DFT results

compound	symmetry	system	functional	remark	substitution energy [eV]
Bi3 Ir1 O7	Cmcm, orthorhombic	point defect S_{O} (site 2 of 4), sublattice concentration 1/28	PBEsol	-	2.02
Ba1 O9 Si4	P-6c2, hexagonal	point defect Pt_{Si} (6-fold site), sublattice concentration 1/8	r2SCAN+rVV10	-	7.56
Ba2 Ga6 Ir1 Ru1	Fm-3m, cubic	point defect Pd_{Ru}, sublattice concentration 1/4	MACE-MPA-0 (machine-learned potential)	-	-0.48
Si5C	Cmc21	N substituting for C, 1 in 6	HSE06	doubtful: it includes the strain energy of another functional's geometry	-1.04
L12 FePt3	-	point defect Li_{Pt}, sublattice concentration 1/24	PBEsol	not the ground state	-0.44
Br1 Cu1 H6 N2	C2/c, monoclinic	point defect Zn_{Cu}, sublattice concentration 1/4	SevenNet-l3i5+D3(BJ) (machine-learned potential)	-	-0.40
Zr4CoP	P4/mcc	Rh substituting for Co, 1 in 4	r²SCAN	-	-1.24
Pb2 Sr1 Te3	C2/m, monoclinic	point defect Sn_{Pb}, sublattice concentration 1/10	optB88-vdW	doubtful: it includes the strain energy of another functional's geometry	0.26